{"formula": "a Ga dangling bond (backed by two As and one O) with added SH near the interface of Al2O3 on cation-terminated In0.5Ga0.5As(001)", "case": "0.3 Å into the In0.5Ga0.5As from interface 2, the lower cation-terminated (001) face of In0.5Ga0.5As against Al2O3", "xc": "HSE06 hybrid DFT", "remark": "one site in one model; its depth differs with its charge; the site was built around H, so may be tight; a lower structure may be missing; the passivant also bonds to other atoms; not checked against measurements", "E_bind (>0 = bound) relative to free SH•, charge -1 before and after [eV]": 2.64}
{"formula": "O vacancy with added SH near the a-Al2O3/a-InGaZnO4 interface", "case": "0.6 angstroms inside the Al2O3 (amorphous) from interface 1", "xc": "HISS", "remark": "one site in one model; a lower structure may be missing; the passivant doesn't stay bonded at the defect; includes a wider rearrangement of the stack; its depth differs with its charge; not checked against measurements", "E_b(SH) (free-radical reference, E_F at mid-gap of a-InGaZnO4, positive if bound) [eV]": 0.42}